Calculated properties

G0W0@ωB97X-D3(BJ)//ωB97X-D3(BJ) run on gaseous Ta(tBu)Cl4, name: (tert-butyl)tetrachlorotantalum (remark: not checked against measurements) finished: IE of occupied level 7, numbered from the top with degenerate levels merged = 13.0 eV, IE of occupied level 8, numbered from the top with degenerate levels merged = 13.5 eV, IE of occupied level 9, numbered from the top with degenerate levels merged = 13.6 eV, IE of occupied level 10, numbered from the top with degenerate levels merged = 14.2 eV, IE of occupied level 11, numbered from the top with degenerate levels merged = 14.3 eV, IE of occupied level 12, numbered from the top with degenerate levels merged = 15.7 eV
binary-encounter-Bethe (BEB) theory on G0W0 levels//ωB97X-D3(BJ) run on gaseous Fe(CO)(NO), name: carbonyl(nitrosyl)iron (remark: not checked against measurements; spin-contaminated) finished: total electron-impact ionization cross section Q_ion(50 eV) = 9.35 Å², total electron-impact ionization cross section Q_ion(70 eV) = 10.4 Å², total electron-impact ionization cross section Q_ion(100 eV) = 10.7 Å², total electron-impact ionization cross section Q_ion(200 eV) = 9.49 Å², total electron-impact ionization cross section Q_ion(500 eV) = 6.17 Å², total electron-impact ionization cross section Q_ion(1000 eV) = 3.92 Å²
r2SCAN+rVV10 run on OH-terminated α-Al2O3(0001) with 15.3 bridging OH nm⁻², band of the O-H stretch of weakly hydrogen-bonded OH bonded to two Al (3 modes per cell) at the reacting site after the step O-H* + HfBr4 → O-HfBr3* + HBr, cell area 1.4 nm² (remark: such values missed their lab check in r2SCAN+rVV10; the product may have lower forms) finished: harmonic band position averaged over modes with intensities as weights = 3693 cm⁻¹, vibrational wavenumber in the harmonic approximation with hydrogen exchanged for deuterium = 2690 cm⁻¹
r2SCAN+rVV10//rev-vdW-DF2 run on the reaction CoCl2* → CoCl* + Cl* on Al/Co-terminated CoAl(110) precovered with 6.6 Cl per nm², 0.91 nm² cell (remark: the same calculation in rev-vdW-DF2 missed its lab check on clean surfaces' barriers; the energy of spin polarization is rev-vdW-DF2's; the saddle has no imaginary mode on a rigid slab; the slab's lower magnetic state isn't used; may be off by tenths of an eV, from the treatment of spin) finished: barrier height from the adsorbed reactant to the transition state = 0.67 eV, reverse activation barrier from the separately adsorbed products = 0.28 eV
r2SCAN run on an extra Nb atom in hydrogenated amorphous silicon nitride (SiN:H) with 20% H, charge 0, mean over cells (remark: not checked against measurements; the glass is a bond-switching model; a lower path may be missing; charge or spin leaves the guest in some cells) finished: migration barrier over 10 Å from the lowest-energy site = 3.83 eV
rev-vdW-DF2 run on H2 adsorbed on an Ir(111) slab already carrying 2.5 Me-amd per nm², 1.61 nm² cell, Me-amd: N,N'-dimethylacetamidinate (remark: this method missed its lab check on clean surfaces; the clean surface's cell may differ in width) finished: E_ads − E_ads(clean surface), positive if weaker = -0.06 eV
DD-PBE0 on HSE06 geometries run on wurtzite GaN (P63mc, #186), Cd at the Ga position adjacent to Mn at the Ga position, charge 0, spin 3/2, about Cs symmetry, nucleus: Ga with 4 N at 1.94 to 1.97 Å, 3.17 Å from the atom with the most spin, mean of 2 alike (remark: the isotropic part lacks core polarization) finished: A_iso(⁶⁹Ga) = 13.1 MHz, ⁶⁹Ga anisotropic hyperfine parameter b (A∥ = a + 2b) = 0.81 MHz
rev-vdW-DF2 run on a-InGaZnO4 terminated by OH at an areal density of 6.9 nm⁻², band of the symmetric Si-O stretch of O bonded to Ga and Si (mixed with the Ga-O stretch of O bonded to Ga and Si; one mode per cell) at the reacting site after the step O-H* + O-Si(SiCl3)Cl2* → (O)2Si(SiCl3)Cl* + HCl (earlier: Si2Cl6 binds at O-H and loses Cl as HCl; SiCl3 = trichlorosilyl), cell area 1.2 nm² (remark: not checked against measurements; one small patch, and a learned potential made the glass; the product may have lower forms) finished: I_IR per cell (E ⊥ surface) = 47 km/mol
RPBE + a Boltzmann size-effect model run on Lu2Ni2Al (Immm, #71), single-crystalline, specularity parameter p = 0, average over crystal orientations (remark: not checked against measurements; its bulk resistivity comes from a calculation that missed its lab check) finished: electrical resistivity as a 5 nm thin film at 295 K = 44.5 μΩ-cm, electrical resistivity as a 10 nm thin film at 295 K = 35.7 μΩ-cm, electrical resistivity as a 20 nm thin film at 295 K = 31.2 μΩ-cm, electrical resistivity as a 50 nm thin film at 295 K = 28.6 μΩ-cm
optB88-vdW//rev-vdW-DF2 run on SiHI2 adsorbed on Si-terminated IrSi(011) (axes b < a < c) precovered with 8.9 Cl per nm², surface cell area 1.57 nm² (remark: the same calculation in rev-vdW-DF2 missed its lab check on clean surfaces; an adsorbed state may be short-lived) finished: E_ads − E_ads(clean surface), positive if weaker = 1.12 eV
LAK on r2SCAN geometries run on amorphous oxide of In and Zn in the atomic ratio 1:2, O atom (bonded to 2 In and 2 Zn; 3.28 Å from the defect) at an O vacancy (charge 0; the missing O was bonded to 2 In and 1 Zn; nearest metals In at 1.6 Å, Zn at 1.6 Å, In at 2.1 Å, Zn at 2.9 Å and Zn at 3.2 Å) (remark: such values missed their lab check; a learned potential made the glass) finished: nuclear quadrupole coupling constant C_Q of ¹⁷O = -2.97 MHz
harmonic transition-state theory on RPBE//rev-vdW-DF2 run on ligand-release step Mo((CH3)3CN)2(N(CH3)2)2_ads → Mo((CH3)3CN)2(N(CH3)2)_ads + N(CH3)2_ads on O-precovered Mo(321) (7.8 O per nm²), surface cell area 1.67 nm² (remark: the layer rearranges into a higher form than its reference, and a lower one may exist; it may split as it lands; may be too fast, as any rise to the separated fragments isn't counted; the reactant is unbound in this method, so this means little) finished: log10(k_f/s⁻¹) at 200 °C = 7.4, log10(k_f/s⁻¹) at 300 °C = 8.4, log10(k_f/s⁻¹) at 400 °C = 9.1
HSE06 on r2SCAN geometries run on amorphous In-Ga-Zn-O (In:Ga:Zn = 1:4:1), O atom (bonded to 2 In, 1 Ga and 1 Zn at 1.96 to 2.17 Å), quenched structure 4, no defects (remark: such values missed their lab check; a learned potential made the glass) finished: nuclear quadrupole coupling constant C_Q of ¹⁷O = -1.24 MHz
r2SCAN on r2SCAN+rVV10 geometries run on α-cristobalite SiO2(101) with 4.9 single silanols per nm², C atom (in CH5InN; bonded to 3 H and In) of the adsorbed product of the step O-InMe2* + NH3 → O-InMe(NH2)* + CH4 (earlier: InMe3 binds at O-H and loses Me as CH4), coverage 0.61 per nm² (remark: the product may have lower forms) finished: initial-state Bader charge of C (no core hole) = -0.32 e, C Bader charge (core-hole state, incl. hole charge) = -1.18 e, gain in QTAIM electron population of the adsorbate due to the core hole (exaggerates the charge transfer) = 0.14
RPBE on r2SCAN geometries run on PtAl2 (Fm-3m, #225), Os at the Al position, Δμ_i ≤ 0 and vacancy E_f ≥ 0 as the only bounds on the rich limits, no limits from other compounds (remark: not checked against measurements) finished: defect formation energy of dissolved Os, Pt-rich chemical potentials, bulk Os reference = 1.27 eV, defect formation energy of dissolved Os, Al-rich chemical potentials, bulk Os reference = 2.59 eV
ωB97M-V/SMD//B3LYP-D4 run on reaction of Si(SiH3)3-SiH3 (a silicon cluster model) with H3O⁺ in water that hydrolyzes the Si–Si bond, extra explicit H2O: 3, etchant: 1 mol/L, mechanism: dissociative (remark: this method missed its lab check; probably too high, as the hydronium must stay beside the bond) finished: ΔE_elec of the reactant complex vs. separated reactants = -21.7 kJ/mol, electronic energy of the first transition state relative to the separated reactants (Si-Si breaks and 2 H transfers) = 164.1 kJ/mol, electronic energy of the intermediate relative to the separated reactants (with the bond broken and nothing in its place) = 107.7 kJ/mol, second-TS electronic energy referenced to the separated reactants, Si-O forms and H transfer = 123.6 kJ/mol, relative electronic energy of the product complex (separated reactants set to zero) = -45.6 kJ/mol
rev-vdW-DF2 run on subsurface interstitial O under the Co/Si-terminated CoSi(100) surface, the most weakly bound atom of an adsorbed layer of 5.1 O atoms/nm² (4 per cell), with the others left on the surface, most stable site 2.15 to 4.3 Å deep (remark: this method missed its lab check on pure metals) finished: energy relative to the O adatom = 2.80 eV
ωB97M-V/SMD//B3LYP-D4 run on the first intermediate in the aqueous cleavage of the Ge-Ge bond of Ge(GeH3)(OH)2-GeH3 (a cluster model of germanium) by F⁻, no further explicit waters, etchant at 1 mol/L, associative path; at this point: adduct finished: Ge-Ge Wiberg bond order (bond to the leaving group) = 0.91, IAO charge on the central Ge atom = 0.99 e, leaving Ge atom charge (IAO) = 0.21 e, Ge-F Wiberg bond order (new bond) = 0.30
HSE06 run on amorphous In-Ga-Zn-O (In:Ga:Zn = 1:2:1), O vacancy (charge +1; the missing O was bonded to 2 Ga and 1 Zn; nearest metals Zn at 1.8 Å, Ga at 1.8 Å, Ga at 2.9 Å, Ga at 3.2 Å and Ga at 3.2 Å) (remark: not checked against measurements; a learned potential made the glass) finished: energy measured from the midpoint of the two neighbouring charge states' energies (never thermodynamically stable if positive) = 1.55 eV
harmonic transition-state theory on RPBE//rev-vdW-DF2 run on dissociation of adsorbed N2H4 into 2 adsorbed NH2 on Rh(211) at a Cp precoverage of 1.7 nm⁻², surface cell area 1.78 nm² (remark: the search may have missed a lower arrangement of the layer; any barrier to entering the layer is left out) finished: common logarithm of the reaction probability per surface collision from the gas phase at 300 °C, layer blocking not included = -0.6
ωB97X-D3(BJ) run on intermediate of the gas-phase ligand exchange Zr(N(CH3)2)4 + AlH3 → ZrH(N(CH3)2)3 + AlH2(N(CH3)2), singlet state, after bond formation but before bond cleavage finished: r_Zr–N (bond cleaved in the reaction) = 2.25 angstrom, Mayer bond order of the reaction's scissile Zr–N bond = 0.48, r_Al–H (bond cleaved in the reaction) = 1.66 angstrom, Mayer bond order of the reaction's scissile Al–H bond = 0.65, Zr–H distance (bond formed in the reaction) = 2.18 angstrom, Mayer bond order of the Zr–H bond formed in the reaction = 0.31
optB86b-vdW on r2SCAN geometries run on Ta2C (P-3m1, #164), vacancy-mediated migration of Sc, on the Ta sublattice, in a pair with one Ta vacancy (remark: not checked against measurements) finished: E_b(solute–vacancy), with E_b > 0 for attraction = 0.51 eV
LAK on r2SCAN+rVV10 geometries run on 2H-phase WS2 (P63/mmc) with 6.25% substitution of Cl for S (dopant density 2.3×10²¹ cm⁻³), bulk van der Waals crystal, ordered neutral dopants, lattice fixed at undoped-host r2SCAN+rVV10 values, 3m site, without spin-orbit coupling (remark: not checked against measurements; another form is close in energy, and other methods may prefer it; its carriers are neither clearly free nor bound) finished: shift on doping of the fourth-lowest level into which the conduction band edge splits (majority spin) = 0.123 eV, spectral weight of the fourth-lowest level into which the conduction band edge splits (majority spin) = 10 %
PBE0-D3(BJ)//ωB97X-D3(BJ) run on the gas-phase ligand exchange MoH(O)2Br + AlH3 → MoH2(O)2 + AlH2Br (remark: not checked against measurements) finished: Δ_rH(298 K) = -6.0 kJ/mol